Calculated properties

| compound | space group | case | theory | ΔE_f [eV] |
|---|---|---|---|---|
| BaMg2PtAu | I4mm | neutral C interstitial, 25-atom cell, from the pure elements | r2SCAN | 1.67 |
| PtAuGa2 | P-3m1 | neutral Pt vacancy, 36-atom cell, from the pure elements | PBEsol | 1.63 |